DFT results

At the r²SCAN level, BeCd3S2Se2 (space group R3m) shows an effective mass of electrons of 0.16 mₑ.
At the MGGAC level, tetragonal MgCdZn2Se4 (space group I-42m) shows an effective mass of electrons of 0.19 mₑ.
At the MS-PBEl level, trigonal PbZrP2O8 (space group P-3m1) (remark: doubtful) shows an effective mass of electrons of 0.81 mₑ.
At the HSE06 level, tetragonal Na3AuI2 (space group I4/mmm) shows an effective mass of electrons of 0.59 mₑ.
At the PBEsol level, rhombohedral YAuTe2 (space group R-3m) shows an effective mass of electrons of 0.25 mₑ.
According to PBEsol+D3(BJ), trigonal SrZn2P2 (space group P-3m1) (P = 12 GPa) (remark: doubtful) has an effective mass of electrons of 0.33 mₑ.
According to r²SCAN, monoclinic GaAl3PSb3 (space group Cm) has an effective mass of electrons of 0.12 mₑ.
At the HSE06 level, monoclinic NaTl4Br3I2 (space group C2/m) shows an effective mass of electrons of 0.49 mₑ.